Computed values

amorphous oxide of Ga and Zn in the atomic ratio 2:1, O atom (bonded to 3 Ga and 1 Zn; 3.00 Å from the defect) at interstitial H (charge -1; as a hydroxyl; nearest metals Zn at 2.3 Å, Ga at 2.4 Å, Ga at 2.5 Å, Ga at 2.7 Å and Ga at 2.8 Å) by LAK on r2SCAN geometries (remark: such values missed their lab check; a learned potential made the glass; metals trap two of the electrons; includes a lasting rearrangement of the glass) → ¹⁷O quadrupole coupling constant (C_Q) 3.20 MHz
a-In–Ga–Zn–O with cation ratio In:Ga:Zn = 1:4:1, O atom (bonded to 2 In, 1 Ga and 1 Zn at 2.00 to 2.32 Å), undefected host, quenched structure no. 7 by LAK on r2SCAN geometries (remark: such values missed their lab check; a learned potential made the glass; the sign means little, as η is near 1) → ¹⁷O quadrupole coupling constant (C_Q) -2.79 MHz
amorphous oxide of In and Zn in the atomic ratio 2:1, O atom (bonded to 2 In and 2 Zn; 3.13 Å from the defect) at an O vacancy holding one H (charge +1; as H on metal; the missing O was bonded to 3 In and 1 Zn; nearest metals In at 2.1 Å, Zn at 2.4 Å, In at 2.6 Å, In at 2.7 Å and In at 3.0 Å) by HSE06 on r2SCAN geometries (remark: such values missed their lab check; a learned potential made the glass; includes a lasting rearrangement of the glass) → ¹⁷O quadrupole coupling constant (C_Q) 3.06 MHz
a-In–Ga–Zn–O with cation ratio In:Ga:Zn = 3:2:1, O atom (bonded to 3 In and 1 Zn at 2.11 to 2.22 Å), undefected host, quenched structure no. 6 by r2SCAN with semicore states (remark: such values missed their lab check; a learned potential made the glass; the sign means little, as η is near 1) → ¹⁷O quadrupole coupling constant (C_Q) -3.37 MHz